Calculations on Ba2CdAsP [Cmc2_1] with r2SCAN+rVV10 yield a volume per atom of 31.2 Å3/atom.